DFT results

formula	space group	method	density [g/cm³]	signed distance to the hull of all other phases (positive above) [meV atom⁻¹]	cohesive energy [eV/atom]
YInSe3	R3m	r²SCAN+rVV10	5.12	26	4.43